Calculated properties

compound  space group  functional  result
RuAgP  P4/nmm  DFT (r2SCAN)  interband ε2 (0.5 eV) 3.5; interband ε2 (0.75 eV) 1.9; interband ε2 (1 eV) 6.3; interband ε2 (1.25 eV) 9.9; interband ε2 (1.5 eV) 11; interband ε2 (2 eV) 23
Ca4IrCu  C2/c  DFT (r2SCAN)  interband ε2 (0.5 eV) 63; interband ε2 (0.75 eV) 45; interband ε2 (1 eV) 34; interband ε2 (1.25 eV) 24; interband ε2 (1.5 eV) 17; interband ε2 (2 eV) 10
YMg5Ag  Cmcm  DFT (r2SCAN)  interband ε2 (0.5 eV) 106; interband ε2 (0.75 eV) 84; interband ε2 (1 eV) 61; interband ε2 (1.25 eV) 43; interband ε2 (1.5 eV) 26; interband ε2 (2 eV) 18
Fe2Rh5Pd  I4/mmm  DFT (r2SCAN)  interband ε2 (3 eV) 16; interband ε2 (5 eV) 5.5
Sc4Ru2CuAl  R-3m  DFT (r2SCAN)  interband ε2 (3 eV) 12; interband ε2 (5 eV) 9.2
LaMg10Pd2  Fmmm  DFT (r2SCAN)  interband ε2 (0.5 eV) 123; interband ε2 (0.75 eV) 68; interband ε2 (1 eV) 43; interband ε2 (1.25 eV) 29; interband ε2 (1.5 eV) 21; interband ε2 (2 eV) 15
Zr6As2N  C2/m  DFT (r2SCAN)  interband ε2 (3 eV) 13; interband ε2 (5 eV) 10
Sc2ZrAl5  I4/mmm  DFT (r2SCAN)  interband ε2 (3 eV) 14; interband ε2 (5 eV) 10
Ba3Zn2In2Sn4  P-3m1  DFT (r2SCAN)  interband ε2 (3 eV) 15; interband ε2 (5 eV) 6.1
Zr4AuZnC2  P-6m2  DFT (r2SCAN)  interband ε2 (0.5 eV) 57; interband ε2 (0.75 eV) 60; interband ε2 (1 eV) 36; interband ε2 (1.25 eV) 21; interband ε2 (1.5 eV) 16; interband ε2 (2 eV) 7.9
Ta6Nb5Ir  Immm  DFT (r2SCAN)  interband ε2 (0.5 eV) 103; interband ε2 (0.75 eV) 44; interband ε2 (1 eV) 27; interband ε2 (1.25 eV) 25; interband ε2 (1.5 eV) 25; interband ε2 (2 eV) 20
Y2ReB6  Pbam  DFT (r2SCAN)  interband ε2 (3 eV) 13; interband ε2 (5 eV) 10
Sc6Ru5As  Immm  DFT (r2SCAN)  interband ε2 (0.5 eV) 82; interband ε2 (0.75 eV) 60; interband ε2 (1 eV) 38; interband ε2 (1.25 eV) 26; interband ε2 (1.5 eV) 20; interband ε2 (2 eV) 14
Sc8CO3N3  R-3m  DFT (r2SCAN)  interband ε2 (3 eV) 3.3; interband ε2 (5 eV) 5.5
Zr4ZnC2Sb  P-6m2  DFT (r2SCAN)  interband ε2 (3 eV) 12; interband ε2 (5 eV) 9.3
V4AuC3  P63/mmc  DFT (r2SCAN)  interband ε2 (0.5 eV) 59; interband ε2 (0.75 eV) 47; interband ε2 (1 eV) 51; interband ε2 (1.25 eV) 59; interband ε2 (1.5 eV) 55; interband ε2 (2 eV) 20
La2RuIr3P4  P-4m2  DFT (r2SCAN)  interband ε2 (3 eV) 13; interband ε2 (5 eV) 10
Ca3Ga8Al3  Immm  DFT (r2SCAN)  interband ε2 (0.5 eV) 77; interband ε2 (0.75 eV) 51; interband ε2 (1 eV) 38; interband ε2 (1.25 eV) 34; interband ε2 (1.5 eV) 31; interband ε2 (2 eV) 32
half-Heusler MgNiSb  F-43m  DFT (r2SCAN)  interband ε2 (0.5 eV) 18; interband ε2 (0.75 eV) 4.6; interband ε2 (1 eV) 2.5; interband ε2 (1.25 eV) 1.8; interband ε2 (1.5 eV) 3.4; interband ε2 (2 eV) 4.1
Ca2Y2Pt3  R-3m  DFT (r2SCAN)  interband ε2 (3 eV) 4.9; interband ε2 (5 eV) 9.2
ScAgZn  P63/mmc  DFT (r2SCAN)  interband ε2 (0.5 eV) 92; interband ε2 (0.75 eV) 63; interband ε2 (1 eV) 26; interband ε2 (1.25 eV) 16; interband ε2 (1.5 eV) 22; interband ε2 (2 eV) 13
Sr2Ni5Zn12  R-3m  DFT (r2SCAN)  interband ε2 (3 eV) 13; interband ε2 (5 eV) 5.4
AgZn2MnS4  I-42m  DFT (r2SCAN)  interband ε2 (3 eV) 2.5; interband ε2 (5 eV) 4.4
Pd2AgAu  P4/mmm  DFT (r2SCAN)  interband ε2 (0.5 eV) 32; interband ε2 (0.75 eV) 29; interband ε2 (1 eV) 28; interband ε2 (1.25 eV) 23; interband ε2 (1.5 eV) 18; interband ε2 (2 eV) 14